Calculated properties

At the hybrid DFT (HSE06) level, Pt substituting for Ti in TiRh3 in Pm-3m (1 in 8) (remark: doubtful: it includes the strain energy of another functional's geometry) shows a substitutional energy of 3.27 eV.

At the BEEF-vdW level, a Cr dopant on a Mn site (CrMn) in L21 GaIr<sub>2</sub>Mn (on 1 of 8 sublattice sites) (remark: doubtful: it includes the strain energy of another functional's geometry) shows a substitutional energy of 0.29 eV.

At the HSEsol level, PdSrSi<sub>3</sub> in I4mm, No. 107 shows a density of states N(E) averaged over approximately E<sub>F</sub> ± 0.2 eV of 0.289 states/eV per atom.

At the optB88-vdW level, PdRh<sub>2</sub>Ru in P4/mmm, No. 123 shows a density of states N(E) averaged over approximately E<sub>F</sub> ± 0.2 eV of 1.175 states/eV per atom and a Fermi-surface average of v<sub>F</sub> of 4.334 10⁵ m/s.

At the BLYP level, IrNaRb<sub>2</sub>Cl<sub>6</sub>(11-20) in P-3m1, No. 164 (slab thickness = 7.0 Å) shows an ionization potential of 4.95 eV.

According to hybrid DFT (HSE06), Ga<sub>5</sub>N<sub>2</sub>P<sub>2</sub>As(100) in Imm2, No. 44 (slab thickness = 5.5 Å) has a γ<sub>surf</sub> of 0.95 J m-2.

According to DFT (PBEsol), Al<sub>2</sub>PAs(100) in Pca2<sub>1</sub>, No. 29 (slab thickness = 3.4 Å) has an electron affinity of 3.87 eV.

According to r2SCAN+SOC, a neutral missing Si atom (VSi) in CoLa<sub>2</sub>Si in R3m, No. 160 (28-atom cell, chemical potentials of the pure elements) (remark: doubtful: it includes the strain energy of another functional's geometry) has a defect formation energy of 2.88 eV.

At the BEEF-vdW level, CuCsF<sub>3</sub>(100) in I4/mcm, No. 140 (slab thickness = 12.9 Å) (remark: doubtful: it includes the strain energy of another functional's geometry) shows a γ<sub>surf</sub> of 0.29 J m-2.

According to DFT (r2SCAN), GaIr<sub>3</sub>Sc<sub>2</sub>(10-10) in P-3m1, No. 164 (slab thickness = 11.5 Å) has a work function of 3.97 eV.

At the hybrid DFT (HSE06) level, Zn<sub>8</sub>Hg<sub>2</sub>S<sub>2</sub>Te<sub>3</sub>Se<sub>5</sub> in C2, No. 5 shows a median energy of optical transitions of 5.749 eV.

According to SevenNet-l3i5 (machine-learned potential), a Zr dopant on a Ta site (ZrTa) (site 1 of 2) in NbTa<sub>2</sub>TiC<sub>4</sub> in P4mm, No. 99 (on 1 of 8 sublattice sites) has a substitutional energy of -0.32 eV.

At the DFT (PBEsol) level, Mg<sub>6</sub>S<sub>4</sub>TeSe in P1, No. 1 shows a CBM effective mass of 0.23 m₀.

According to rMS-RPBEl, Cu<sub>3</sub>PtSr<sub>2</sub>As<sub>4</sub> in P-4m2, No. 115 has a density of states N(E) averaged over approximately E<sub>F</sub> ± 0.4 eV of 0.383 states/eV per atom.

According to v2-sregTM, AlIr<sub>2</sub>Mg<sub>2</sub> in Immm, No. 71 has a density of states N(E) averaged over approximately E<sub>F</sub> ± 0.2 eV of 0.399 states/eV per atom.

According to r2SCAN0, a vanadium dopant on an Al site in AlWO<sub>4</sub> in C2/m, No. 12 (on 1 of 8 sublattice sites) has a theoretical widest gap in the density of states around E<sub>F</sub> of 3.103 eV, a theoretical HOMO-LUMO gap of 3.103 eV, a net spin magnetisation per cell of 2 μ_B and a maximum local spin moment of 1.662 μ_B.